Task: estimate the SCAN result for AgIr₂Rh₃ (P3m1, #156).
Answer: density of states N(E) averaged over approximately EF ± 0.2 eV 1.172 states/eV per atom

Q: What does r2SCAN give for BiLu₅Te₄ (Immm, #71)?
A: The ρ is 9.533 g/cm³, the average nearest-neighbor distance is 3.021 Å, the unit cell dimension a is 4.304 Å, the b-axis lattice constant is 6.051 Å, the cell parameter along the c axis is 21.32 Å and the ⟨dNN⟩ (Te site, 6-fold coordination) is 3.026 Å.

Task: estimate the PBEsol result for Co₂Mn₂Y (I4/mmm, #139) (+1% biaxial strain parallel to (110), zero out-of-plane strain) (remark: doubtful).
Answer: magnetization M 0.0 μ_B/atom

Task: estimate the PBEsol+SOC result for YBr₃ (yttrium bromide) (P6₃/m, #176).
Answer: calculated minimum direct band gap 2.718 eV